{"compound": "diffusion of the interstitial C along the coincidence interface of tetragonal MoSi2(110) with N-terminated TiN(111)", "system": "matched at 4:9 surface cells, rotated by 0.1°, TiN strained by 0.9% and 0.6%", "method": "RPBE", "remark": "the same calculation in r2SCAN missed its lab check; an idealized interface; some host atoms leave their sites in the lowest form", "barrier height for diffusive migration along [1̄11] [eV]": 1.88, "in-plane migration barrier perpendicular to [1̄11] [eV]": 1.88, "lowest-direction migration energy relative to bulk [eV]": 1.52, "migration barrier in the easiest direction minus the bulk's, plus the segregation energy [eV]": -1.68}
{"compound": "isolated Au(ads) on biaxially strained Pt(111) (ε = −1.5%, compressive)", "method": "transition-state theory on PBEsol with r2SCAN+rVV10's prefactor", "remark": "not checked against measurements", "Γ_hop per path in the easiest direction at 25 °C [s⁻¹]": 1.2e+09, "Γ_hop per path in the easiest direction at 100 °C [s⁻¹]": 4.9e+09, "Γ_hop per path in the easiest direction at 250 °C [s⁻¹]": 2.5e+10, "Γ_hop per path in the easiest direction at 400 °C [s⁻¹]": 6.1e+10}
{"compound": "electron-impact appearance of ScCl₃⁺ from gaseous ScCl₃(thf), with neutral THF and 2 e⁻ as co-products", "system": "thf: tetrahydrofuran", "method": "PBE0-D3(BJ)//ωB97X-D3(BJ)", "remark": "not checked against measurements", "thermochemical threshold at 0 K [eV]": 12.35}
{"compound": "CaSi2", "space_group": "R-3m", "system": "interstitial N next to a vacancy of Ca, in a hole beside the vacant site", "method": "RPBE + defect scattering theory", "remark": "not checked against measurements; less reliable, as a host atom has left its site; probably only metastable against splitting into two defects", "average residual resistivity per at.% over crystal directions, dilute limit [μΩ cm per at.%]": 61.7}
{"compound": "gas-phase abstraction TiCpCl3 + SiCl3 → TiCpCl2 + SiCl4", "method": "transition-state theory with Eckart tunneling on PBE0-D3(BJ)//ωB97X-D3(BJ)", "remark": "not checked against measurements; overstated, as the saddle lies below the reactants", "log10 k_HPL at 100 °C (k in cm³/molecule/s)": -13.8, "log10 k_HPL at 200 °C (k in cm³/molecule/s)": -14.4, "log10 k_HPL at 300 °C (k in cm³/molecule/s)": -14.8, "log10 k_HPL at 400 °C (k in cm³/molecule/s)": -15.0}
{"compound": "one H sitting in an O vacancy of amorphous Sn-Zn oxide having Sn:Zn = 1:2", "system": "12 sampled sites that can trap electrons, Fermi level at the conduction band minimum", "method": "HSE06", "remark": "a learned potential made the glass; not checked against measurements", "share of sites most stable in charge state +1 [%]": 92, "share of sites most stable in charge state -1 [%]": 8}
{"compound": "2H-molybdenum(IV) sulfide", "space_group": "P6₃/mmc", "system": "F–Ta defect pair (F_S–Ta_Mo), 2H polytype, at the measured lattice, charge 0, atom: S with 2 Mo at 2.41 to 2.42 Å and 1 Ta at 2.43 Å, 2.4 Å from the defect", "method": "PBEsol ΔSCF on r2SCAN geometries", "remark": "such values missed their lab check, which had only other elements", "S 2p core-level shift (CLS) referenced to the ideal bulk crystal [eV]": -0.20}
{"compound": "H_i in a-In-Sn-O (In:Sn = 1:1)", "method": "DD-PBE0", "remark": "a learned potential made the glass; not checked against measurements; leaves out levels buried in the valence band; some of its traps are shallow in r2SCAN, and may ionise in a larger cell", "σ across sites of the filled Kohn–Sham defect level (charge -1), hydroxyl with a trapped electron pair [eV]": 0.33}
{"compound": "zinc-blende SiGe", "system": "Ga–P defect pair (Ga_Si–P_Ge), an ordered alloy, charge 0, C3v symmetry, local vibrational mode: the highest of 4, 2-fold degenerate", "method": "PBEsol at r2SCAN's lattice", "harmonic vibrational frequency (64-site supercell, single k-point) [1/cm]": 423}
{"compound": "scission of Al(CH₃)₃F* into Al(CH₃)₂F* and CH₃* on Al-terminated ZrAl₃ (110) in the D0₂₃ (ZrAl3-type) structure", "method": "rev-vdW-DF2", "remark": "this method puts whole depositions too far uphill", "reaction energy with each species adsorbed separately [eV]": -0.50}
{"compound": "reaction Ru(dmbd)(CO)3* → Ru(CO)3* + dmbd* on Ru(10-15) precovered with 1.2 dmbd per nm²", "system": "1.69 nm² cell, dmbd: 2,3-dimethylbutadiene", "method": "rev-vdW-DF2", "remark": "this method missed its lab check on clean surfaces' barriers; the clean surface was searched harder than the layer", "coverage-induced shift of the transition-state energy from its clean-surface value, both relative to the gas phase [eV]": 0.41}
{"compound": "reactant adduct in the vapor-phase ligand-exchange step WO₂Cl₂ + Al(C₂H₅)₃ → WO₂(C₂H₅)Cl + Al(C₂H₅)₂Cl", "system": "singlet", "method": "ωB97X-D3(BJ)", "scissile W–Cl bond distance [Å]": 2.27, "Mayer bond order for the tungsten–chlorine bond that undergoes cleavage in the reaction": 1.15, "scissile Al–C bond distance [Å]": 2.09, "Mayer bond order for the aluminum–carbon bond that undergoes cleavage in the reaction": 0.62, "W–C distance (bond formed in the reaction) [Å]": 2.56, "Mayer bond order of the new W–C bond made by the reaction": 0.40}
{"compound": "am-SiO₂ with a surface OH concentration of 4.1 per nm²", "system": "C atom (in C8H20HfN2; bonded to 2 H, N and C; one of 4 alike) of the adsorbed product of the step O-H* + O-Hf(NEt2)3* → (O)2Hf(NEt2)2* + HNEt2 (earlier: Hf(NEt2)4 binds at O-H and loses NEt2 as HNEt2), coverage 0.69 per nm²", "method": "HSE06 ΔSCF on r2SCAN+rVV10 geometries", "remark": "not checked against measurements; one small patch, and a learned potential made the glass; the surface is metastable, as it has a lower form; the product may have lower forms", "core-level C 1s binding-energy shift (relative to C bonded to 2 H, N and C in gaseous Hf(NEt2)4, a mean over 8 such atoms) [eV]": -0.08}
{"compound": "threefold-coordinated Ge atom with one dangling bond and three Ge neighbours, near the interface between SiO₂ and Ge(001)", "system": "1.0 Å into the Ge from interface 2", "method": "HISS", "remark": "one site in one model; shallow levels aren't counted", "stable defect charge at EF − EV = 0, with EV that of Ge [e]": 0.00, "stable charge state with the Fermi level at the conduction band minimum of Ge [e]": -1}
{"compound": "o-hafnium dioxide", "space_group": "Pca2₁", "system": "C–Sc defect pair (C_O–Sc_Hf), charge 0, spin 1/2, on the O site with 3 Hf at a mean 2.10 Å, about C1 symmetry, nucleus: Sc with 6 O at 2.05 to 2.31 Å and 1 C at 2.21 Å, part of the defect, 2.21 Å from the atom with the most spin", "method": "r2SCAN on HSE06 geometries", "remark": "this charge is never the stable one; the electron may be partly the host's own", "net spin within the atom's Voronoi cell [electrons]": 0.013}
{"compound": "wurtzite AlN", "space_group": "P63mc", "system": "O on N's site next to Zr on Al's site, charge -1, spin 1/2, about Cs symmetry, nucleus: Al with 3 N at 1.93 to 1.96 Å, 2.7 Å from the atom with the most spin", "method": "HSE06", "remark": "the isotropic part lacks core polarization", "smallest-magnitude principal component of A(²⁷Al) [MHz]": -70.1, "²⁷Al principal hyperfine constant Aii (middle in magnitude) [MHz]": -77.6, "principal ²⁷Al hyperfine coupling of largest magnitude [MHz]": -89.8}